T2-MgAl2C2 (space group P-3m1), at 2 GPa; DFT-PBEsol; change in volume -1.425 %
w-BN (space group #186), at 3 gigapascals; DFT-PBEsol; change in volume -0.761 %
O3-LiCoO₂, at 15 gigapascals; DFT-PBEsol; change in volume -7.759 %
hafnium germanide (Hf₂Ge) (space group #140), at 3 gigapascals; DFT-PBEsol; change in volume -2.009 %
3R-ScCuO₂, at 7.5 gigapascals; DFT-PBEsol; change in volume -4.740 %
lanthanum gold germanide (LaAuGe) (space group #186), at 1 gigapascals; DFT-r2SCAN; change in volume -1.223 %
wurtzite BP (space group P63mc), at 4 GPa; DFT-PBEsol; change in volume -2.230 %
3R-AgInO₂, at 10 gigapascals; DFT-PBEsol; change in volume -7.005 %
hexagonal TiB₂, at 4.5 gigapascals; DFT-PBEsol; change in volume -1.641 %
CaMg2As2 (space group P-3m1), at 2 GPa; DFT-PBEsol; change in volume -3.448 %
α-Hf, at 4.5 gigapascals; DFT-PBEsol; change in volume -3.612 %
sodium mercury oxide (Na₂HgO₂) (space group #139), at 2.5 gigapascals; DFT-PBEsol; change in volume -4.852 %
2H-SnS2 (space group P-3m1), at 0.5 GPa; PBE+D3(BJ); change in volume -1.646 %
NiAs-type PtSn (space group P63/mmc), at 6 GPa; DFT-PBEsol; change in volume -3.659 %
hcp Re (space group P63/mmc), at 6 GPa; DFT-PBEsol; change in volume -1.437 %
rhombohedral LaAlO₃, at 9 gigapascals; DFT-r2SCAN; change in volume -4.006 %
Ca₂PI (space group #166), at 2 gigapascals; DFT-PBEsol; change in volume -4.805 %
anti-CdCl2-type Cs₂O, at 1.5 gigapascals; DFT-PBEsol; change in volume -12.10 %
α-LiAlO₂ (space group #166), at 1.5 gigapascals; DFT-PBEsol; change in volume -1.025 %
magnesium beryllium nitride (MgBe₂N₂) (space group #164), at 1.5 gigapascals; DFT-PBEsol; change in volume -0.768 %
hcp Y (space group P63/mmc), at 3 GPa; DFT-PBEsol; change in volume -6.404 %
rhombohedral BaTiO₃ (space group #160), at 5 gigapascals; DFT-PBEsol; change in volume -3.426 %
CaCN₂ (space group #166), at 4 gigapascals; DFT-PBEsol; change in volume -5.024 %
hcp Ru (space group P63/mmc), at 6 GPa; DFT-PBEsol; change in volume -1.637 %